formula, space group, case, method, remark, result
Ti3Si4C7, No. 160, -, PET-OMat-S (machine-learned potential), -, lowest zone-center optical phonon frequency (negative if imaginary) 51.63 cm⁻¹
Zr2AuGa, No. 25, -, r2SCAN, -, mass per unit volume 9.695 g/cm³; average nearest-neighbor distance ⟨dNN⟩ 2.894 Å; cell parameter a 3.085 Å; unit cell dimension b 4.909 Å; length of lattice vector c 5.079 Å; average distance from the Ga site to its 12 nearest neighbors 3.004 Å
Ba2LaRuO6, No. 148, +1.5% biaxial strain in the (0001) plane, HISS, not the ground state, lowest zone-center optical phonon frequency (negative if imaginary) 72.65 cm⁻¹
Sc2O, I41/amd, -, r2SCAN-L, -, average DOS within approximately ±0.2 eV of the Fermi level 0.639 states/eV per atom
In2Ga3N5, No. 44, -, r2SCAN, -, lowest zone-center optical phonon frequency (negative if imaginary) 92.83 cm⁻¹; direction-averaged lattice contribution to the thermal conductivity at 300 K 56.82 W/(m·K); lattice thermal conductivity (κxx + κyy + κzz)/3 at 300 K with one isotope per element 61.23 W/(m·K)
Zn3Se2Te, No. 21, -, GW (G0W0 from HSE06), -, calculated band gap Eg 1.4 eV
Hf2SnBi3, P-4m2, -, BEEF-vdW, -, volume per atom 27 A^3/atom
Cd2Si2BiAs3, C2, -, PET-MAD-S 1.6 (machine-learned potential), -, lowest zone-center optical phonon frequency (negative if imaginary) 39.65 cm⁻¹